Computed values

4H-SiC, oxygen at the carbon position next to boron at the carbon position (O_C–B_C), 4H polytype, charge state 0, point group Cs | RPBE at r2SCAN's lattice | mean distance from O to 2 Si neighbours (for the defect's O) 1.845 Å | mean distance from B to 4 Si neighbours (for the defect's B) 1.913 Å